Calculated properties

La2Si2O7 in the amorphous state, one Ne atom; r²SCAN+rVV10 (remark: not checked against measurements; a learned potential made the glass; in some cells the energy may include a settling of the glass, or the top is approximate, as no saddle converged, or the gas only turns or shifts at the saddle, or counted from a lower form of the glass, or a structure isn't fully relaxed); barrier to diffusion (highest point of the easiest path through the glass, relative to the lowest site, median over 5 cells) 1.46 eV; barrier to diffusion with zero-point energy (highest point of the easiest path through the glass, relative to the lowest site, median over 5 cells) 1.47 eV
Al3O3N in the amorphous state, one triplet O2 molecule; PBE0-D3(BJ) on r²SCAN+rVV10 geometries (remark: not checked against measurements; a learned potential made the glass; the search can miss sites where the gas takes an electron or reacts; for the intact gas, which may also react with the glass; may be too low, as a cell with no path isn't counted; in some cells the gas reacts beyond the saddle, or the gas is partly an ion, which semilocal DFT favours, or some of the gas's spin passes to the glass, or another electronic state may be lower, or the barrier is only a lower bound for its path, or a lower path may be missing); barrier to diffusion (highest point of the easiest path through the glass, relative to the lowest site, median over 4 cells) 3.37 eV